Calculated properties

Crystal & Space group & System & experiment & Functional & Result \\
\hline
monoclinic Cu$_2$NiO$_4$ & C2/c & - & - & DFT-r2SCAN & formation energy from the elements -0.7 eV atom⁻¹ \\
Sc4GeTe3 & Cmmm & - & - & DFT-r2SCAN & shear modulus μ 43 GPa; Young's modulus (Y) 106 GPa \\
ZrVMo & Imma & - & - & DFT-r2SCAN & crystal density 7.59 g/cm^3; decomposition energy (negative if stable) -8 meV/atom; cohesive energy 5.43 eV atom⁻¹; D(E$_F$) 0.96 per eV per atom \\
rhombohedral InGe$_6$Te$_8$ & R$\bar{3}$ & - & - & r²SCAN+rVV10 & formation energy from the elements 0.0 eV atom⁻¹ \\
cubic CdZn$_3$Se$_4$ & P$\bar{4}$3m & interstitial O atom & - & the study of a defect (r²SCAN, against HSE06's band edges) & ΔE$_f$ of the defect at midgap under optimal growth conditions for its formation 1.79 eV; ΔE$_f$ of the interstitial (E$_F$ at mid-gap, μ of the pure element) 0.22 eV \\
orthorhombic Ga$_2$SnO$_4$ & Ama2 & interstitial Ni atom & - & the study of a defect (r²SCAN, against HSE06's band edges) & ΔE$_f$ of the defect at midgap under optimal growth conditions for its formation 2.24 eV; ΔE$_f$ of the interstitial (E$_F$ at mid-gap, μ of the pure element) 1.82 eV \\
Cu2 Dy1 Ge2 & I4/mmm, tetragonal & - & - & DFT-PBEsol & volume 16 A^3/atom \\
orthorhombic InAl$_2$N$_3$ & Cmc2$_1$ & - & - & DFT-r2SCAN & volume 12 A^3/atom \\
Heusler Co2MnSi & Fm-3m & (110) surface & - & DFT-r2SCAN & vacuum work function 4.7 eV \\
scheelite-type sodium pertechnetate & - & neutral O vacancy, O-rich limit & - & DFT-r2SCAN & formation energy 3.8 eV \\
yttrium hafnate pyrochlore & - & - & - & DFT-HSE06 & formation energy from the elements -3.7 eV atom⁻¹ \\
monoclinic lanthanum tantalate & - & - & - & r²SCAN+rVV10 & electron density-of-states effective mass 2.19 m0; hole DOS mass 4.49 m0; minimum interband spacing to the next-higher band over near-edge electron states 0.00 eV; effective electron mass m$_n$* in the direction of lowest mass 0.55 m0; electron effective mass in the heaviest direction 3.27 m0; magnitude of the exchange splitting of the conduction band edge 0.00 eV \\
cubic silver(I) arsenate & P$\bar{4}$3n & - & formation enthalpy = -634.6 kJ/mol, or -0.82215 eV/atom & DFT-HSE06 & formation energy from the elements -0.7 eV atom⁻¹ \\
orthorhombic La$_4$NiO$_8$ & Cmmm & (1 1 2) slab, non-spin-polarized & - & r²SCAN+U+rVV10 & γ$_{surf}$ 1.2 J/m^2 \\
monoclinic HgTeI & C2/m & - & - & DFT-HSE06 & computed direct gap E$_g$^dir 1.61 eV; computed electronic band gap E$_g$ with SOC included 1.25 eV \\
monoclinic Cs$_2$Cu$_3$NiF$_{10}$ & C2/m & - & - & r²SCAN+U & crystal density 4.67 g/cm^3; decomposition energy (negative if stable) 13 meV/atom \\
trigonal Mg$_2$Ga$_2$SeS$_4$ & P3m1 & - & - & the RPA on parting layers (on PBEsol's orbitals, with r²SCAN+rVV10's spacing and relaxation) & RPA exfoliation energy 13.1 meV/Å² \\
cubic Zr$_{63}$Ru & Im$\bar{3}$m & - & - & DFT-r2SCAN & crystal density 6.59 g/cm^3; decomposition energy (negative if stable) 99 meV/atom; cohesive energy 5.62 eV atom⁻¹; D(E$_F$) 1.47 per eV per atom \\
orthorhombic HoGa & Cmcm & - & - & DFT-r2SCAN & shear modulus μ 50 GPa; Young's modulus (Y) 122 GPa \\
monoclinic Tl$_3$Mo$_{10}$O$_{30}$ & C2/m & - & - & DFT-r2SCAN & crystal density 5.44 g/cm^3; decomposition energy (negative if stable) 13 meV/atom; cohesive energy 5.44 eV atom⁻¹; D(E$_F$) 0.10 per eV per atom \\
monoclinic Y$_4$Ni$_3$Zn & Pm & (1 0 $\bar{1}$) slab, non-spin-polarized & - & DFT-r2SCAN & γ$_{surf}$ 1.1 J/m^2 \\
tetragonal CsI$_2$ & I4/mmm & - & - & r²SCAN+rVV10 & total magnetic moment per atom 0.0 μB/atom \\
tetragonal Pd$_7$SnP$_2$ & I4/mmm & - & - & DFT-r2SCAN & formation energy from the elements -0.5 eV atom⁻¹ \\
monoclinic Sc$_6$Bi$_5$Te & C2/m & - & - & DFT-PBEsol & crystal density 7.71 g/cm^3; decomposition energy (negative if stable) 4 meV/atom; D(E$_F$) 0.29 per eV per atom \\
Co21Ge2B6 & Fm-3m & - & - & DFT-r2SCAN & elongation ratio of the Wulff shape 1; flatness of the minimum-surface-energy crystal shape 1; weighted surface energy γ̄ (Wulff shape) 2.271 J/m^2; energy of formation for a particle 5 nanometres in size 0.066 eV atom⁻¹; Wulff crystal sphericity 0.95 \\
tetragonal trivanadium heptoxide & I4/mmm & (1 1 0) slab & - & DFT-r2SCAN & r²SCAN ΔE$_{ads}$(H) -0.88 eV; r²SCAN ΔE$_{ads}$(S) 1.18 eV; r2SCAN adsorption energy of H relative to that of S -2.06 eV \\
RuSe2 & Pa-3 & - & - & DFT-HSE06 & computed direct gap E$_g$^dir 1.38 eV \\
tetragonal K$_2$HgO$_2$ & I4/mmm & - & - & DFT-r2SCAN & total magnetic moment per atom 0.0 μB/atom \\
monoclinic TiNb$_2$C$_2$ & C2/c & (1 1 $\bar{1}$) slab & - & RPA, on RPBE's structures & ΔE$_{ads}$ of CO at the RPA level -1.72 eV \\
tetragonal Ga$_2$AlAs$_3$ & I$\bar{4}$m2 & - & - & DFT-HSE06 & computed bandgap 1.8 eV \\
tetragonal ZnInGaTe$_4$ & I$\bar{4}$ & - & - & HSE06+D3 & volume 30 A^3/atom \\
tetragonal SrNi$_2$(AsO$_4$)$_2$ & I4$_1$cd & (1 0 1) slab & - & r²SCAN+U & γ$_{surf}$ 0.9 J/m^2 \\